PBEsol0 predicts that In5PAs4 (Imm2) (+1.5% biaxial strain in the (100) plane) (remark: doubtful: the k-mesh, or the interpolation on it, may be too coarse) has a theoretical electronic band gap of 0.83 eV.

HSE06 predicts that Pd2Pt2Al (I4/mmm) (+3% uniaxial strain along [100]) has a theoretical electronic band gap of 0.00 eV.